## RbNaPdC2 (space group P3m1, trigonal)
HSE results
ΔHf: 0.01 eV per atom

## MgZr3 (space group Pmmn, orthorhombic)
LDA results
remark: doubtful: it includes the strain energy of another functional's geometry
ΔHf: 0.06 eV per atom

## Ti3Ru2Zn (space group P4/mmm, tetragonal)
r2SCAN+SOC results
ΔHf: -0.64 eV per atom

## Rb2SrSnTe4 (space group I-42m, tetragonal)
r²SCAN results
ΔHf: -1.12 eV per atom

## La2Ag5PtAl4 (space group Cmmm, orthorhombic)
r²SCAN results
ΔHf: -0.42 eV per atom

## molybdenum diboride (space group P63/mmc, hexagonal)
HSE results
ΔHf: -0.46 eV per atom
expt.: MoB2 (hexagonal, P6/mmm): formation enthalpy = -96.2 kJ/mol (298 K)

## Sc2AlP (space group Cmcm, orthorhombic)
r²SCAN results
ΔHf: -1.04 eV per atom

## KO8 (space group I4mm, tetragonal)
r2SCAN+D4 results
ΔHf: -0.23 eV per atom

## Cs2PbSb2 (space group Ibam, orthorhombic)
LDA results
ΔHf: -0.34 eV per atom

## RhCoP (space group F-43m, cubic)
r2SCAN+rVV10 results
ΔHf: -0.61 eV per atom

## MnNi5Sn2N2 (space group I4/mmm)
WC results
remark: doubtful: it includes the strain energy of another functional's geometry
ΔHf: -0.19 eV per atom

## Al2B2PAs3 (space group Cm, monoclinic)
GGA-PBEsol results
ΔHf: -0.07 eV per atom

## Au2InGaS4 (space group I-4, tetragonal)
MACE-MPA-0 (machine-learned potential) results
ΔHf: -0.33 eV per atom

## In3Ga (space group Pm-3m)
GGA-PBEsol results
ΔHf: 0.04 eV per atom

## ZrAu3 (space group I4/mmm)
GGA-PBEsol results
ΔHf: -0.50 eV per atom

## Ag5Cu (space group Pmmm, orthorhombic)
r2SCAN+SOC results
remark: doubtful: it includes the strain energy of another functional's geometry
ΔHf: 0.06 eV per atom

## ordered Ba0.8Ca0.2Te (space group I4/mmm, tetragonal)
PET-OMat-S (machine-learned potential) results
ΔHf: -1.73 eV per atom

## Na2In3Cl5 (space group C2/m, monoclinic)
PET-MAD-S 1.6 (machine-learned potential) results
ΔHf: -1.37 eV per atom

## SnSTe (space group R-3m, rhombohedral)
rev-vdW-DF2 results
remark: doubtful: it includes the strain energy of another functional's geometry
ΔHf: -0.23 eV per atom

## SrHfIrAl (space group F-43m, cubic)
vdW-DF3-opt1 results
ΔHf: -0.21 eV per atom

## Be3CdS3Se (space group R3m)
LDA results
ΔHf: -0.86 eV per atom

## LaH2I (space group P-3m1, trigonal)
vdW-DF3-opt2 results
ΔHf: -1.13 eV per atom

## GaIn2Sb3 (space group P3m1, trigonal)
LDA results
ΔHf: -0.08 eV per atom

## InBr2Cl (space group P1, triclinic)
r²SCAN results
remark: doubtful: it includes the strain energy of another functional's geometry
ΔHf: -1.23 eV per atom

## Rb2AuH (space group R-3m, rhombohedral)
PET-MAD-S 1.6 (machine-learned potential) results
ΔHf: -0.20 eV per atom

## MgWRh2 (space group P4/mmm, tetragonal)
GGA-PBEsol results
ΔHf: -0.32 eV per atom

## MgPb2SnTe2S2 (space group P2/m, monoclinic)
LDA results
ΔHf: -0.50 eV per atom

## GeBi2Te4 (space group R-3m)
SCAN+rVV10 results
ΔHf: -0.12 eV per atom
expt.: formation enthalpy = -114 kJ/mol

## Mg2Be4S3Se3 (space group P3m1, trigonal)
PET-MAD-S 1.6 (machine-learned potential) results
ΔHf: -1.18 eV per atom

## ordered In0.2Ga0.8P (space group R3m, rhombohedral)
LDA results
ΔHf: -0.35 eV per atom

## Hf3ZrCN3 (space group Pmmm, orthorhombic)
MS0 results
ΔHf: -1.62 eV per atom

## LuScIn4S8 (space group C2/m, monoclinic)
PET-MAD-S 1.6 (machine-learned potential) results
ΔHf: -1.23 eV per atom